Crystal  System  Theory  Remark  Transition level above valence band of amorphous InGaZn4O7 (+2/+1) [eV]  Transition level below conduction band of amorphous InGaZn4O7 (+2/+1) [eV]  Transition level above valence band of amorphous HfO2 (+2/+1) [eV]  Transition level below conduction band of amorphous HfO2 (+2/+1) [eV]
Hf-site Ga near the a-HfO2/a-InGaZn4O7 interface  at a depth of 6.0 Å in amorphous HfO2 from interface 2, 6-fold coordinated by O  DFT-HSE06  one site in one model; one charge is only metastable; the glass itself may hold the carrier; involves a charge at which the stack's own anions bond to each other; this method missed its lab check  0.07  2.40  -0.08  5.63